Simulation summary

Formula & Case & Functional & Remark & Length of the new Mo-O bond in the product [Å] \\
\hline
methylated a-SiO₂ representing SiOCH, with surface densities of 2.8 nm⁻² for Si-CH₃ and 1.4 nm⁻² for OH & reaction O-H* + Mo(MeCp)(CO)2(NO) → O-Mo(CO)2(NO)* + MeCpH (Mo(MeCp)(CO)2(NO) = dicarbonyl(methylcyclopentadienyl)(nitrosyl)molybdenum), 1.45 nm² supercell & r²SCAN+rVV10 & one patch of a glass that a learned potential made; the slab may have a lower form & 1.93 \\